Computed values

DFT-PBEsol run on single Cu adatom at a close-packed step on Cu(100) with Sb in every other edge site (remark: the adatom is metastable, as it's lower once it enters or rearranges the surface; the added element's arrangement is assumed) finished: step-foot site energy referenced to the terrace = -0.304 eV
r²SCAN+rVV10 run on lone Ir adatom at a B-type step edge on the Ir(111) surface finished: step-foot site energy referenced to the terrace = -1.239 eV
DFT-PBEsol run on single Ir atom adsorbed at an A-type, square-microfaceted step of Ru(0001) finished: step-foot site energy referenced to the terrace = -1.350 eV
RPBE run on lone Rh adatom at a B-type step edge on the Rh(111) surface finished: step-foot site energy referenced to the terrace = -0.818 eV
RPBE run on a single Ir adatom at an A step (with a square microfacet) of Co(0001) finished: step-foot site energy referenced to the terrace = -0.995 eV